Ti3GaN2 (space group P63/mmc, no. 194); OFR2; ρ: 5.75 g/cc; total DOS at the Fermi energy: 0.60 per eV per atom
ordered Ta0.5Nb0.5VNi (space group Amm2, no. 38), (311) slab, no spin; r2SCAN meta-GGA; surface energy γ: 2.8 J/m2